a-Al0.13Te0.87O1.935 by r2SCAN with HSE06's shift (remark: a learned potential made the glass) -> calculated Tauc optical gap 3.498 eV, optical constant n at 633 nm 2.135
a-Sb40Se37Te23 by r2SCAN with HSE06's shift (remark: a learned potential made the glass; this method failed a lab check: Tauc gap, between like materials) -> calculated Tauc optical gap 1.036 eV
a-As37Ga23S40 by r2SCAN with HSE06's shift (remark: a learned potential made the glass; this method failed a lab check: Tauc gap, between like materials) -> calculated Tauc optical gap 1.441 eV
amorphous B60Si40 oxide by r2SCAN with HSE06's shift (remark: a learned potential made the glass) -> calculated Tauc optical gap 7.908 eV, optical constant n at 633 nm 1.461
amorphous Sn15As13Ge7Se65 by r2SCAN with HSE06's shift (remark: a learned potential made the glass; this method failed a lab check: Tauc gap, between like materials) -> calculated Tauc optical gap 1.250 eV
a-As8Ge30Sb16Te46 by r2SCAN with HSE06's shift (remark: a learned potential made the glass; this method failed a lab check: Tauc gap, between like materials) -> calculated Tauc optical gap 0.589 eV
a-Al0.73Zr0.27O1.635 by r2SCAN with HSE06's shift (remark: a learned potential made the glass) -> calculated Tauc optical gap 5.504 eV, optical constant n at 633 nm 1.862
a-Al0.8Hf0.2O1.6 by r2SCAN with HSE06's shift (remark: a learned potential made the glass) -> calculated Tauc optical gap 5.825 eV, optical constant n at 633 nm 1.770
a-Si0.66B0.34OxNy (N/(N+O) = 0.05) by r2SCAN with HSE06's shift (remark: a learned potential made the glass) -> calculated Tauc optical gap 6.875 eV, optical constant n at 633 nm 1.485
a-Zr0.47Hf0.29Y0.19Ti0.05O1.905 by r2SCAN with HSE06's shift (remark: a learned potential made the glass) -> calculated Tauc optical gap 4.848 eV, optical constant n at 633 nm 2.144
amorphous Si49Y30B21 oxide by r2SCAN with HSE06's shift (remark: a learned potential made the glass) -> calculated Tauc optical gap 6.641 eV, optical constant n at 633 nm 1.652
a-La0.32Lu0.3Al0.2Hf0.18O1.59 by r2SCAN with HSE06's shift (remark: a learned potential made the glass) -> calculated Tauc optical gap 5.419 eV, optical constant n at 633 nm 1.982
a-Sb28Te72 by r2SCAN with HSE06's shift (remark: a learned potential made the glass; this method failed a lab check: Tauc gap, between like materials) -> calculated Tauc optical gap 0.582 eV
a-Ge27Se56Te17 by r2SCAN with HSE06's shift (remark: a learned potential made the glass; this method failed a lab check: Tauc gap, between like materials) -> calculated Tauc optical gap 1.358 eV
a-Zr0.55Hf0.33Al0.12OxNy (N/(N+O) = 0.36) by r2SCAN with HSE06's shift (remark: a learned potential made the glass) -> calculated Tauc optical gap 3.442 eV, optical constant n at 633 nm 2.391
amorphous Al50La50 oxynitride with 49% N by r2SCAN with HSE06's shift (remark: a learned potential made the glass) -> calculated Tauc optical gap 3.394 eV, optical constant n at 633 nm 2.215
a-Ti0.55Ge0.37Al0.08O1.96 by r2SCAN with HSE06's shift (remark: a learned potential made the glass) -> calculated Tauc optical gap 4.239 eV, optical constant n at 633 nm 2.058
amorphous Si66B23Al6Zr5 oxynitride with 40% N by r2SCAN with HSE06's shift (remark: a learned potential made the glass) -> calculated Tauc optical gap 4.797 eV, optical constant n at 633 nm 1.752
amorphous Ga29Ge26Te45 by r2SCAN with HSE06's shift (remark: a learned potential made the glass; this method failed a lab check: Tauc gap, between like materials) -> calculated Tauc optical gap 0.742 eV
a-Si33Te67 by r2SCAN with HSE06's shift (remark: a learned potential made the glass; this method failed a lab check: Tauc gap, between like materials) -> calculated Tauc optical gap 1.297 eV
a-Si0.78B0.22OxNy (N/(N+O) = 0.58) by r2SCAN with HSE06's shift (remark: a learned potential made the glass) -> calculated Tauc optical gap 4.582 eV, optical constant n at 633 nm 1.777
a-Si0.44B0.4Al0.16OxNy (N/(N+O) = 0.27) by r2SCAN with HSE06's shift (remark: a learned potential made the glass) -> calculated Tauc optical gap 5.671 eV, optical constant n at 633 nm 1.635
amorphous Hf54Al35Mg11 oxide by r2SCAN with HSE06's shift (remark: a learned potential made the glass) -> calculated Tauc optical gap 5.763 eV, optical constant n at 633 nm 1.927
a-Si0.64Zn0.24Ti0.12O1.76 by r2SCAN with HSE06's shift (remark: a learned potential made the glass) -> calculated Tauc optical gap 4.786 eV, optical constant n at 633 nm 1.633